Compound	Symmetry	Theory	Theoretical Eg^dir [eV]
BrIn3Se3	P3m1	HSE06	1.45